Computed values

At the DFT (r2SCAN) level, vanadium on the niobium site in niobium disilicide (NbSi₂) (space group P6₂22) shows a net Bader charge of vanadium of 0.93 e, a V site moment, m(V) of 0 μB, a defect relaxation volume of -5.4 Å³, a nearest V–Si separation of 2.55 Å and a nearest V–Nb separation of 3.25 Å.
According to DFT (r2SCAN), V migration by the interstitial mechanism in Ta2C (space group P-3m1) has a QTAIM charge of V in the ground-state configuration of -0.40 e, a magnetic moment of the vanadium atom in the minimum-energy configuration of 0 μB, a ΔV_rel (ground state) of 17.1 Å³, a closest V-Ta contact in the lowest-energy structure of 2.37 Å and a closest V-C contact in the lowest-energy structure of 2.39 Å.
At the DFT (r2SCAN) level, vanadium diffusion via vacancies in nickel monoaluminide (NiAl) (space group Pm3̄m) (substitutional on the Al site, paired with V_Al) (remark: in the lowest pair an atom of Ni has filled the Al vacancy and left its own site empty) shows a QTAIM charge of V in the ground-state configuration of 1.09 e, a magnetic moment of the vanadium atom in the minimum-energy configuration of 0 μB, a ΔV_rel (ground state) of -5.7 Å³, a closest V-Ni contact in the lowest-energy structure of 2.41 Å and a closest V-Al contact in the lowest-energy structure of 2.88 Å.